Formula	Space group	Case	Theory	Cleaving energy [J/m²]
InSbTe3	R3m	sheet, 1 layer	LDA	0.30
HfTaSe₄	P2/m, no. 10	sheet, 4-layer	PBE+D3(BJ)	0.56